Relaxed structures from a DFT study of interstitial Ni at the Ga core of the 90° Shockley partial in GaP (F-43m)

They can include metastable forms and reference structures, such as a clean host or a free molecule. Learned potentials proposed many of the starting structures, and made any amorphous part.

The defect in the dipole's cell (Ga288NiP288, charge +2), relaxed in r2SCAN:
577
Lattice="18.8726 -18.9398 0.0166 21.1277 18.9398 -0.0294 0 0 15.4207" pbc="T T T"
P 10.56 -9.862 0.014
P 17.277 -9.855 0.006
P 23.927 -9.853 0.006
Ga 19.508 -9.073 0.005
P 19.544 -6.709 0.008
P 26.158 -6.718 0.007
Ga 28.374 -5.96 0.024
Ga 15.095 -5.899 0.006
Ga 21.773 -5.92 0.007
P 21.894 -3.555 0.005
P 28.437 -3.595 0.018
P 15.212 -3.534 0.011
Ga 17.489 -2.757 0.011
Ga 24.124 -2.757 -0.002
P 3.255 -0.42 0.01
P 17.81 -0.406 0.027
Ga 20.054 0.401 0
P 34.085 2.714 -0.001
P 20.338 2.755 0.005
P 13.823 2.897 0.004
Ga 16.024 3.615 0.009
Ga 22.582 3.557 -0.002
P 22.686 5.916 0
P 29.435 5.86 0.03
P 16.079 5.953 0.013
Ga 18.288 6.721 0.003
Ga 24.926 6.695 0.001
Ga 31.681 6.683 -0.005
P 11.671 9.053 -0.005
P 18.297 9.072 0.005
P 24.955 9.061 -0.005
Ga 13.881 9.817 0.03
Ga 27.191 9.848 0.003
Ga 20.506 9.861 -0.006
P 20.458 12.221 -0.013
P 27.159 12.218 -0.018
Ga 16.048 12.945 -0.007
Ga 22.671 13.007 -0.021
Ga 29.42 3.471 0.086
P 13.85 12.161 0.071
Ga 30.657 -2.893 0.224
Ga 13.462 0.599 0.209
P 31.261 -0.6 0.746
Ga 11.176 0.62 1.117
P 33.328 -0.6 1.636
P 11.734 -3.391 1.817
P 10.566 2.848 1.829
P 16.33 -16.17 1.928
Ga 18.547 -15.371 1.93
P 18.433 -13.014 1.93
P 25.057 -13.012 1.916
Ga 13.915 -12.253 1.934
Ga 20.649 -12.226 1.929
P 13.91 -9.864 1.93
P 20.616 -9.867 1.93
P 27.223 -9.86 1.923
Ga 16.155 -9.07 1.935
Ga 22.829 -9.077 1.932
Ga 29.443 -9.134 1.932
Ga 9.44 -9.041 1.944
P 29.431 -6.803 1.939
P 16.193 -6.695 1.942
P 22.858 -6.719 1.932
P 9.445 -6.641 1.927
Ga 18.442 -5.917 1.937
Ga 25.072 -5.939 1.931
Ga 11.695 -5.802 1.885
P 4.786 -3.572 1.926
P 18.567 -3.552 1.944
P 25.165 -3.578 1.925
Ga 33.748 -2.922 1.931
Ga 7.011 -2.771 1.926
Ga 20.818 -2.754 1.93
Ga 27.378 -2.824 1.939
Ga 14.098 -2.702 1.919
P 27.705 -0.465 1.868
P 6.604 -0.425 1.946
P 21.14 -0.4 1.915
Ga 4.348 0.397 1.919
Ga 23.407 0.403 1.862
Ga 37.75 0.41 1.884
P 4.103 2.759 1.913
P 17.041 2.762 1.94
P 23.701 2.754 1.915
Ga 32.841 3.433 1.927
Ga 25.982 3.518 1.919
Ga 6.29 3.579 1.861
Ga 19.265 3.555 1.935
Ga 12.752 3.681 1.919
P 32.796 5.836 1.914
P 19.362 5.914 1.932
P 26.057 5.891 1.923
P 12.767 6.002 1.93
Ga 8.365 6.747 1.864
Ga 14.99 6.723 1.939
Ga 21.584 6.708 1.928
P 21.61 9.07 1.924
P 28.335 9.057 1.932
Ga 17.193 9.845 1.934
Ga 23.835 9.855 1.921
P 17.147 12.198 1.931
P 23.795 12.218 1.911
Ga 19.344 12.999 1.916
Ga 26.021 13.006 1.91
P 19.228 15.358 1.901
Ga 21.419 16.163 1.893
P 21.105 18.526 1.891
Ga 31.628 -6.053 2.042
P 14.571 -0.374 2.019
Ga 16.802 0.405 1.979
Ga 28.313 6.666 1.961
P 14.987 9.062 1.954
P 30.494 2.652 2.065
P 31.585 -3.716 2.173
Ga 29.858 0.364 2.376
Ni 9.546 1.398 3.35
P 11.074 -0.251 3.506
Ga 26.599 0.381 3.747
Ga 34.297 0.387 3.71
Ga 23.958 -12.241 3.849
Ga 12.791 -9.029 3.849
P 12.809 -6.629 3.83
P 8.298 -3.398 3.847
Ga 3.625 -2.788 3.85
Ga 24.116 -2.77 3.849
Ga 10.632 -2.629 3.775
P 3.296 -0.425 3.842
P 24.391 -0.413 3.823
P 36.594 -0.415 3.751
Ga 1.064 0.399 3.83
P 34.055 2.737 3.832
P 7.439 2.789 3.772
P 13.747 2.809 3.85
Ga 22.595 3.553 3.846
Ga 36.304 3.553 3.818
P 22.697 5.918 3.85
P 9.483 6.064 3.815
Ga 24.938 6.703 3.849
P 24.973 9.077 3.845
P 20.454 12.212 3.844
P 27.204 12.268 3.836
Ga 22.666 12.999 3.837
P 22.544 15.36 3.824
Ga 18.122 16.17 3.82
P 19.667 -16.178 3.854
Ga 21.87 -15.379 3.852
P 15.072 -13.023 3.856
P 21.755 -13.026 3.855
Ga 17.305 -12.229 3.855
P 10.559 -9.871 3.867
P 17.279 -9.865 3.857
P 23.916 -9.89 3.856
Ga 19.509 -9.079 3.857
Ga 26.117 -9.111 3.853
P 26.117 -6.774 3.859
P 19.547 -6.716 3.858
Ga 28.336 -6.089 3.866
Ga 15.078 -5.876 3.866
Ga 21.773 -5.923 3.857
Ga 8.319 -5.82 3.858
P 28.327 -3.77 3.853
P 21.891 -3.562 3.854
P 34.838 -3.618 3.875
P 15.17 -3.501 3.877
Ga 17.468 -2.743 3.868
P 17.811 -0.393 3.922
Ga 7.523 0.42 3.907
Ga 20.077 0.401 3.87
Ga 13.437 0.467 3.89
P 27.077 2.71 3.872
P 20.351 2.756 3.857
Ga 15.98 3.563 3.865
Ga 9.598 3.782 3.87
P 16.052 5.918 3.869
P 29.429 5.854 3.915
Ga 18.269 6.699 3.859
Ga 31.68 6.671 3.85
Ga 11.711 6.776 3.86
P 11.674 9.1 3.863
P 18.288 9.054 3.858
Ga 13.898 9.817 3.89
Ga 20.499 9.852 3.852
Ga 27.213 9.879 3.853
P 13.87 12.148 3.928
Ga 16.052 12.966 3.865
Ga 29.404 3.465 3.983
Ga 30.442 -2.922 4.103
P 29.875 -0.615 4.646
P 27.8 -0.608 5.514
Ga 10.257 0.692 5.537
P 11.733 -3.408 5.75
P 33.418 -0.465 5.685
Ga 37.725 0.402 5.69
P 4.126 2.76 5.747
P 21.116 18.535 5.719
P 16.311 -16.176 5.775
Ga 18.537 -15.38 5.777
P 18.426 -13.021 5.783
P 25.073 -13.026 5.769
Ga 13.949 -12.214 5.783
Ga 20.644 -12.234 5.782
P 20.61 -9.874 5.785
P 13.926 -9.839 5.773
P 27.225 -9.847 5.786
Ga 16.168 -9.061 5.782
Ga 22.823 -9.086 5.78
Ga 29.442 -9.109 5.813
Ga 9.439 -9.045 5.794
P 29.431 -6.776 5.815
P 16.205 -6.694 5.779
P 22.847 -6.731 5.785
P 9.443 -6.645 5.788
Ga 25.06 -5.964 5.786
Ga 18.451 -5.917 5.784
Ga 11.694 -5.819 5.767
P 4.792 -3.572 5.775
P 18.577 -3.556 5.782
P 25.131 -3.612 5.785
Ga 27.34 -2.916 5.764
Ga 7.016 -2.767 5.78
Ga 20.826 -2.758 5.782
Ga 33.73 -2.83 5.787
Ga 14.065 -2.672 5.816
P 6.565 -0.417 5.831
P 21.148 -0.406 5.788
Ga 4.33 0.398 5.767
Ga 16.655 0.412 5.829
Ga 23.382 0.413 5.768
P 17.027 2.76 5.796
P 23.684 2.763 5.781
P 10.608 2.965 5.82
Ga 19.261 3.547 5.782
Ga 25.949 3.545 5.774
Ga 32.924 3.541 5.799
Ga 6.328 3.556 5.764
Ga 12.829 3.664 5.813
P 19.361 5.91 5.785
P 26.046 5.91 5.784
P 32.846 5.908 5.776
P 12.781 5.992 5.789
Ga 14.999 6.728 5.805
Ga 21.586 6.703 5.778
Ga 28.299 6.69 5.817
Ga 8.373 6.759 5.773
P 14.992 9.066 5.817
P 21.613 9.067 5.777
P 28.329 9.072 5.788
Ga 17.2 9.841 5.787
Ga 23.839 9.851 5.773
P 17.158 12.189 5.783
P 23.8 12.217 5.764
Ga 19.349 13.009 5.77
Ga 26.026 13.004 5.762
P 19.232 15.371 5.752
Ga 21.426 16.172 5.75
Ga 31.638 -6.04 5.869
P 14.322 -0.31 5.925
P 30.689 2.702 5.924
P 31.603 -3.7 5.95
Ga 31.282 0.407 6.228
P 9.785 -0.407 7.51
Ga 10.421 -2.731 7.627
P 24.542 -0.411 7.634
P 36.738 -0.421 7.647
Ga 26.849 0.385 7.584
Ga 34.533 0.374 7.564
P 19.669 -16.177 7.697
Ga 21.876 -15.381 7.696
P 15.076 -13.011 7.713
P 21.763 -13.022 7.703
Ga 17.309 -12.221 7.713
Ga 23.96 -12.214 7.693
P 10.56 -9.862 7.725
P 17.278 -9.855 7.713
P 23.931 -9.86 7.702
Ga 19.509 -9.073 7.713
Ga 26.136 -9.064 7.713
Ga 12.8 -9.05 7.702
P 12.834 -6.665 7.678
P 19.544 -6.709 7.716
P 26.158 -6.714 7.717
Ga 28.375 -5.959 7.736
Ga 8.264 -5.903 7.722
Ga 15.095 -5.898 7.705
Ga 21.773 -5.921 7.714
P 21.895 -3.555 7.713
P 28.436 -3.594 7.729
P 34.831 -3.643 7.701
P 8.181 -3.535 7.72
P 15.214 -3.532 7.698
Ga 3.654 -2.765 7.714
Ga 17.491 -2.755 7.709
Ga 24.125 -2.758 7.706
P 3.336 -0.402 7.729
P 17.814 -0.404 7.705
Ga 1.069 0.399 7.692
Ga 20.056 0.403 7.693
P 27.114 2.73 7.676
P 34.085 2.715 7.707
P 7.373 2.788 7.707
P 20.341 2.757 7.712
P 13.853 2.897 7.75
Ga 16.043 3.621 7.736
Ga 22.583 3.559 7.706
Ga 36.311 3.566 7.689
Ga 9.509 3.697 7.748
P 22.687 5.919 7.71
P 29.435 5.86 7.741
P 9.473 6.016 7.697
P 16.09 5.96 7.73
Ga 11.691 6.745 7.719
Ga 18.297 6.729 7.717
Ga 24.928 6.698 7.712
Ga 31.68 6.683 7.705
P 11.676 9.073 7.714
P 18.304 9.079 7.717
P 24.957 9.065 7.707
Ga 13.888 9.828 7.747
Ga 20.513 9.869 7.706
Ga 27.193 9.852 7.716
P 20.467 12.229 7.699
P 27.163 12.224 7.699
Ga 16.052 12.951 7.705
Ga 22.681 13.016 7.694
P 22.567 15.379 7.679
Ga 18.122 16.151 7.683
Ga 7.592 0.426 7.768
Ga 29.419 3.471 7.797
P 13.854 12.17 7.784
Ga 30.657 -2.892 7.935
Ga 13.392 0.602 7.96
P 31.26 -0.599 8.457
Ga 11.193 0.606 9.08
P 33.327 -0.598 9.346
P 11.778 -3.441 9.509
P 16.335 -16.167 9.631
Ga 18.555 -15.37 9.63
P 18.436 -13.013 9.635
P 25.049 -12.978 9.621
Ga 13.916 -12.251 9.642
Ga 20.653 -12.227 9.633
P 13.91 -9.863 9.637
P 20.617 -9.868 9.636
P 27.219 -9.841 9.641
Ga 16.155 -9.068 9.642
Ga 22.831 -9.081 9.634
P 16.192 -6.693 9.646
P 22.858 -6.721 9.638
P 9.451 -6.642 9.644
Ga 18.441 -5.915 9.643
Ga 25.071 -5.937 9.642
Ga 11.71 -5.832 9.585
P 25.163 -3.577 9.636
P 4.822 -3.538 9.648
P 18.565 -3.549 9.648
Ga 33.748 -2.919 9.641
Ga 20.816 -2.753 9.637
Ga 27.377 -2.824 9.65
Ga 14.13 -2.7 9.617
P 27.703 -0.465 9.579
P 21.137 -0.399 9.616
Ga 23.405 0.403 9.568
Ga 37.759 0.413 9.584
P 4.079 2.761 9.618
P 10.58 2.844 9.605
P 23.701 2.755 9.624
Ga 32.842 3.433 9.637
Ga 25.982 3.518 9.629
Ga 6.236 3.622 9.603
Ga 19.277 3.558 9.648
Ga 12.742 3.693 9.643
P 32.797 5.837 9.624
P 19.371 5.918 9.644
P 26.058 5.891 9.634
Ga 21.59 6.715 9.64
Ga 8.365 6.77 9.616
P 21.618 9.078 9.636
P 28.336 9.058 9.644
Ga 17.197 9.851 9.646
Ga 23.843 9.867 9.633
P 17.151 12.202 9.642
P 23.811 12.234 9.624
Ga 19.348 13.004 9.627
Ga 26.038 13.033 9.628
P 19.233 15.363 9.61
Ga 21.424 16.168 9.603
P 21.118 18.531 9.584
Ga 29.442 -9.126 9.652
Ga 9.44 -9.041 9.658
P 29.431 -6.796 9.653
Ga 7.051 -2.701 9.68
P 14.641 -0.382 9.69
Ga 4.439 0.406 9.666
Ga 16.842 0.4 9.668
P 17.064 2.761 9.657
P 12.779 6.013 9.655
Ga 14.997 6.73 9.657
Ga 28.313 6.667 9.672
P 14.993 9.069 9.668
Ga 31.628 -6.049 9.755
P 6.723 -0.34 9.784
P 30.494 2.652 9.775
P 31.585 -3.712 9.885
Ga 29.856 0.364 10.087
P 11.341 -0.364 11.26
Ga 34.299 0.388 11.416
P 12.814 -6.638 11.544
Ga 10.746 -2.657 11.481
P 3.288 -0.413 11.54
P 24.385 -0.412 11.534
P 36.596 -0.413 11.452
Ga 1.062 0.403 11.53
Ga 26.595 0.381 11.458
P 34.059 2.738 11.541
P 13.763 2.769 11.547
P 7.29 2.89 11.537
Ga 36.308 3.555 11.525
Ga 9.479 3.678 11.524
P 9.474 6.009 11.524
P 27.218 12.281 11.549
Ga 22.667 13.005 11.548
P 22.546 15.365 11.533
Ga 18.121 16.171 11.528
P 19.65 -16.177 11.562
Ga 21.85 -15.376 11.564
P 15.073 -13.02 11.565
P 21.748 -13.022 11.564
Ga 17.307 -12.228 11.563
Ga 23.946 -12.225 11.562
P 10.562 -9.874 11.577
P 17.279 -9.862 11.566
P 23.91 -9.877 11.567
Ga 19.51 -9.078 11.566
Ga 26.113 -9.102 11.571
Ga 12.794 -9.033 11.561
P 26.115 -6.767 11.572
P 19.544 -6.714 11.568
Ga 28.335 -6.085 11.579
Ga 15.081 -5.878 11.575
Ga 21.772 -5.925 11.566
Ga 8.333 -5.788 11.574
P 28.326 -3.767 11.565
P 21.887 -3.562 11.564
P 34.838 -3.619 11.584
P 15.178 -3.505 11.587
P 8.354 -3.369 11.571
Ga 3.624 -2.773 11.56
Ga 24.112 -2.769 11.56
Ga 17.473 -2.743 11.579
P 17.833 -0.395 11.627
Ga 13.547 0.394 11.605
Ga 20.09 0.401 11.579
P 27.076 2.71 11.582
P 20.359 2.757 11.57
Ga 15.972 3.552 11.574
Ga 22.6 3.555 11.558
P 16.056 5.91 11.579
P 22.702 5.921 11.561
P 29.43 5.853 11.625
Ga 18.27 6.697 11.57
Ga 24.942 6.708 11.559
Ga 31.682 6.67 11.561
Ga 11.679 6.76 11.575
P 11.669 9.089 11.576
P 18.289 9.053 11.569
P 24.978 9.083 11.556
Ga 13.891 9.811 11.602
Ga 20.499 9.853 11.563
Ga 27.218 9.89 11.563
P 13.869 12.145 11.639
P 20.455 12.214 11.554
Ga 16.05 12.964 11.575
Ga 29.404 3.464 11.693
Ga 30.441 -2.92 11.815
Ga 7.721 0.584 11.773
P 29.873 -0.614 12.357
Ga 9.934 0.583 12.843
P 27.798 -0.607 13.225
P 33.421 -0.465 13.393
Ga 37.717 0.401 13.394
P 10.531 2.815 13.415
P 21.101 18.535 13.416
P 16.307 -16.176 13.487
Ga 18.532 -15.378 13.491
P 18.423 -13.019 13.495
P 25.043 -12.983 13.501
Ga 13.95 -12.212 13.496
Ga 20.641 -12.232 13.495
P 20.607 -9.872 13.498
P 27.222 -9.857 13.496
P 13.926 -9.837 13.489
Ga 16.168 -9.059 13.495
Ga 22.821 -9.085 13.496
Ga 29.436 -9.112 13.52
Ga 9.44 -9.045 13.503
P 29.43 -6.778 13.526
P 16.203 -6.692 13.495
P 22.845 -6.729 13.498
P 9.449 -6.648 13.496
Ga 25.058 -5.962 13.5
Ga 18.45 -5.916 13.497
Ga 11.703 -5.83 13.488
P 4.791 -3.568 13.479
P 18.574 -3.554 13.499
P 25.129 -3.61 13.497
P 11.756 -3.435 13.488
Ga 27.339 -2.914 13.475
Ga 20.824 -2.759 13.496
Ga 33.73 -2.83 13.496
Ga 7.005 -2.715 13.468
Ga 14.08 -2.691 13.536
P 6.463 -0.397 13.506
P 21.144 -0.405 13.508
Ga 4.277 0.396 13.495
Ga 16.703 0.405 13.548
Ga 23.379 0.413 13.483
P 4.062 2.762 13.477
P 17.034 2.757 13.505
P 23.685 2.763 13.494
Ga 19.264 3.547 13.494
Ga 25.95 3.545 13.486
Ga 32.927 3.541 13.509
Ga 6.23 3.615 13.47
Ga 12.729 3.587 13.467
P 12.76 5.937 13.483
P 19.363 5.909 13.496
P 26.047 5.91 13.494
P 32.848 5.908 13.486
Ga 8.37 6.743 13.457
Ga 14.973 6.7 13.505
Ga 21.586 6.703 13.488
Ga 28.3 6.69 13.527
P 14.982 9.045 13.524
P 21.612 9.066 13.487
P 28.331 9.072 13.497
Ga 17.19 9.83 13.495
Ga 23.838 9.852 13.483
P 17.152 12.18 13.492
P 23.799 12.216 13.473
Ga 19.343 13.003 13.479
Ga 26.023 13.011 13.469
P 19.225 15.366 13.46
Ga 21.417 16.17 13.456
Ga 31.636 -6.042 13.578
P 14.408 -0.338 13.647
P 30.691 2.702 13.633
P 31.603 -3.701 13.66
Ga 31.285 0.408 13.937
P 9.752 -0.4 15.031
Ga 10.393 -2.688 15.32
P 24.542 -0.411 15.347
Ga 26.85 0.386 15.295
Ga 34.534 0.372 15.276
Ga 9.468 3.635 15.328
P 19.651 -16.178 15.422
Ga 21.856 -15.377 15.423
P 15.076 -13.012 15.426
P 21.754 -13.019 15.424
Ga 17.308 -12.221 15.426
Ga 23.95 -12.204 15.421
Ga 26.137 -9.07 15.42
Ga 12.798 -9.046 15.422
P 12.831 -6.659 15.408
Ga 8.258 -5.904 15.419
P 34.829 -3.647 15.411
P 8.168 -3.542 15.402
Ga 3.633 -2.776 15.41
P 36.739 -0.423 15.359
Ga 1.018 0.396 15.406
Ga 7.563 0.382 15.398
P 27.115 2.73 15.387
P 7.331 2.756 15.364
Ga 36.31 3.565 15.402
P 9.47 5.968 15.376
Ga 11.68 6.72 15.402
P 22.55 15.368 15.385
Ga 18.12 16.149 15.393
